Task: estimate the HSE06 result for CaPtSn (P4/nmm, tetragonal).
Answer: heat of formation -0.82 eV per atom

Task: estimate the r2SCAN result for Pd₂AuCu₃ (P4/mmm, tetragonal) (remark: without LO-TO splitting).
Answer: maximum zone-center phonon frequency (no LO-TO splitting) 212 1/cm

Task: estimate the HSE06 result for Rb2SrCdAs2 (P-4m2).
Answer: calculated band gap Eg 1.14 eV

Task: estimate the MN12-L result for Zr2IrCo3 (R-3m).
Answer: calculated band gap Eg 0.00 eV

Task: estimate the LDA (VWN) result for Ti₂GaSb₃ (P4̄m2, tetragonal).
Answer: mean density of states in a window of roughly ±0.2 eV centred on EF 0.485 states/eV per atom

Q: What does HISS give for Ga₄P₃As (P3m1, trigonal) ((112̄0) in-plane biaxial strain of +1%)?
A: The calculated direct band gap is 2.118 eV.

Q: What does r2SCAN give for HgInPS (R3m, rhombohedral) (remark: without LO-TO splitting)?
A: The maximum zone-center phonon frequency (no LO-TO splitting) is 327 1/cm.

Task: estimate the PBEsol result for Hg₂Zn₃S₅ (R3m, rhombohedral).
Answer: θD from the mean sound velocity 244.4 K

Q: What does r2SCAN give for HgZnSi2Bi4 (I-4)?
A: The volumetric mass density is 7.457 g/cc, the average nearest-neighbor distance ⟨dNN⟩ is 2.730 Å, the cell parameter a is 6.428 Å, the c is 12.48 Å and the mean distance d_avg of the 4 nearest atoms from the Si site is 2.709 Å.

Task: estimate the PBEsol result for NaGe2H3O5 (P1).
Answer: heat of formation -1.24 eV per atom

Q: What does vdW-DF-cx give for Y₂N (R3̄m, rhombohedral) (remark: doubtful: it includes the strain energy of another functional's geometry)?
A: The heat of formation is -1.35 eV per atom.

Q: What does HSE06 give for Mg₃ZnSeTe₃ (R3m, rhombohedral)?
A: The calculated band gap Eg is 2.39 eV.